DFT results

rhombohedral AlTi4S8 (R-3m, #166) / HSE06 / max. abs. magnetic moment per Ti atom (within atomic spheres) 0.95 μB
tetragonal Y3RuZn2 (P4/mmm, #123) / r²SCAN / unscreened Drude plasma energy 4.67 eV / smallest eigenvalue of the unscreened plasma frequency tensor 4.33 eV / lowest plasmon energy 12.95 eV / solar absorptance of an opaque sample 46 % / daylight transmittance of a 10 nm film 26 % / spectral width of the indefinite-permittivity range 0.00 eV
orthorhombic C12H14Cl2N2 (Pnnm, #58) / r²SCAN+rVV10 / mean Bader effective charge QB of C 0.20 e / mean Bader effective charge QB of H 0.13 e / mean Bader effective charge QB of N -1.34 e / mean Bader effective charge QB of Cl -0.79 e
rhombohedral Mg3Pd3In (R-3m, #166) / r²SCAN / cell volume per atom 18.1 A^3/atom